Simulation summary

Crystal & Case & Functional & Remark & Result \\
\hline
gas-phase ligand exchange Ir(hfac)(CO)2 + Si2H6 → IrH(CO)2 + CF3C(O)CHC(CF3)OSiH2SiH3 & hfac: hexafluoroacetylacetonate & PBE0-D3(BJ)//ωB97X-D3(BJ) & not checked against measurements & heat of reaction ΔH at 298 K 149.5 kJ mol⁻¹ \\
a-InGaZnO (In:Ga:Zn = 10:1:1) & 11 non-hydroxyl O atoms (those within 4 Å of the defect) at interstitial H (charge -1; as a hydroxyl; nearest metals Ga at 2.4 Å, In at 2.6 Å, In at 2.7 Å, In at 2.7 Å and In at 3.2 Å) & r2SCAN & not checked against measurements; a learned potential made the glass; metals trap two of the electrons, and in HSE06 such forms are almost never as stable as charge +1; includes a lasting rearrangement of the glass; without the cell's charged background, about 0.2 eV higher per unit of positive charge & site-averaged initial-state O 1s CLBE shift relative to the same sites without the defect 0.14 eV \\
SiH3(NEt2) adsorbed on bare monoclinic ZrO2(-111) & associative (non-dissociative) adsorption at 0.75 nm⁻² & r²SCAN+rVV10 & - & adsorption-induced deformation energy of the surface 1.17 eV; molecular deformation energy on adsorption 2.32 eV; interaction energy between the distorted adsorbate and distorted surface -5.26 eV; nonlocal dispersion component of E_ads -0.64 eV \\
Si(100)-(2×1), with one H on each dimer atom & band of the wag of BH2 bonded to B (mixed with the wag of H bonded to two B; torsion of BH2 bonded to B; one mode per cell) at the reacting site after the step Si-H* + B2H6 → Si-B2H5* + H2, 1.2 nm² cell & rev-vdW-DF2 & not checked against measurements; the product may have lower forms & IR intensity per cell from the dynamic dipole normal to the surface 1.0 km/mol \\
amorphous hydrogenated silicon-rich nitride (SiN:H) with 13 atomic percent hydrogen (simulation cell Si52N56H16) & reaction Si-Si + H2 → Si-H + H-Si of one molecule with one Si-Si bond, at one 2.37 Å bond picked for a low product, with the attacked Si bonded to 3 N and 1 Si, and the leaving Si to 3 N and 1 Si at angles of 98°, 98° and 117° to the bond, at the transition state & r²SCAN+rVV10 & the glass is a bond-switching model; the highest of 2 saddles & imaginary normal-mode frequency with the remainder of the glass matrix immobilized 451 cm⁻¹; internuclear distance r(Si–Si), attacked atom to leaving atom 2.37 Å; d(Si–H) between the attacked atom and the attacking atom from the molecule 3.29 Å; internuclear distance r between the attacking and transferred H atoms of the molecule 0.75 Å; distance between the leaving Si and the transferred H 1.89 Å \\
(CH3)3CNH2 adsorbed on the Rh(111) surface precovered with 6.0 × 10^14 Cl atoms/cm² & lateral cell area: 1.01 nm² & r²SCAN+rVV10//rev-vdW-DF2 & the same calculation in rev-vdW-DF2 missed its lab check on clean surfaces; the slab's lower magnetic state isn't used & Ead (negative = bound) -1.47 eV; adsorption energy difference from the bare surface (positive if weaker) 0.20 eV \\
C on Hf's site near the interface of monoclinic HfO2(001) on amorphous SiO2 & 0.4 Å into the monoclinic HfO2 from interface 2, at a site bonded to 7 O, Fermi level at the VBM of monoclinic HfO2, against graphite and hcp Hf & HISS & one site in one model; a hybrid's energy for a metal is a doubtful reference; not checked against measurements & formation energy for a defect charge of -1 14.32 eV \\
the intermediate in the aqueous cleavage of the Ge-H bond of Ge(SiH3)3-H (a cluster model of SiGe) by NH2O⁻ & 3 further explicit waters, etchant at 1 mol/L, associative path; at this point: adduct & B3LYP-D4/C-PCM & - & internuclear distance of the scissile Ge–H bond to the leaving group 1.681 Å; interatomic distance between Ge and O in the new bond 2.240 Å; bond angle between the newly attached and departing groups 177 deg \\